DFT-PBE gives a (100) slab of IrSi (about 8 Å thick, with C for the outermost Si) a mean distance to the nearest neighbour of 2.203 Å, a height between the outermost atoms of 6.410 Å and a distance from a replaced site to the nearest atom of the rest of the film of 1.989 Å. PBE+D3(BJ) gives a 2D slab of I2La (space group #139) (3 layers) a mean distance to the nearest neighbour of 3.344 Å, a height between the outermost atoms of 17.54 Å and a mean spacing of the layers of 6.870 Å. DFT-PBE predicts that AgPt (space group #123) (remark: doubtful) has a density of states within about 0.4 eV of the Fermi level of 0.737 states/eV per atom. DFT-HSE06 gives Pb2SeSnTe2 (10-10) (space group #164) (11.8 Å film) an ionization energy of 4.7 eV.